First-principles data

[r2SCAN ΔSCF on r2SCAN+rVV10 geometries] hydroxyl-covered wurtzite-type ZnO(0001) bearing 5.6 bridge-bonded OH groups per square nanometer, surface O atom (bonded to Zn, and to Hf of the adsorbate; accepting an H bond from O; 0.6 Å above the adsorbate-free surface's top heavy atom) beside intact adsorbed HfCl4, surface coverage 0.92 nm⁻² (remark: its lab check passed, but had no case like this; the slab has an unscreened polarization field; a bond of the surface opens): final-state relaxation term in BE(O 1s) − BE(substrate O 1s) = 0.26 eV